Computed values

Calculations on the initial uptake of MoOCl4 after the inhibitor acetylacetone (enol) (100 Pa; a full layer wherever it stays) on clean TiN(100) vs. a-SiO$_2$ with 4.1 OH/nm² (partial pressure of the precursor: 10 Pa) with transition-state theory on r²SCAN+rVV10 (no better than guessing on published processes) (remark: this method missed its lab check on sticking probabilities; first steps on ideal surfaces, not a film's selectivity; one patch of a glass that a learned potential made; the limits are for a further step that takes 1 s or no time; the slab has a lower form; this approach missed its lab check on selectivity; uptake on TiN(100) may be too high) yield a lower limit of log10 of the uptake rate on TiN(100) over that on SiO2 (550 °C) of -2.9 and a upper limit of log10 of the uptake rate on TiN(100) over that on SiO2 (550 °C) of 2.3.